Simulation summary

| Formula | Space group | System | Method | Surface formation energy [J m-2] |
|---|---|---|---|---|
| MoPd2 | Immm | (013) surface | r2SCAN | 2.25 |
| (110) ordered CdTe₀.₂₅S₀.₇₅ surface | No. 121 | - | r2SCAN | 0.39 |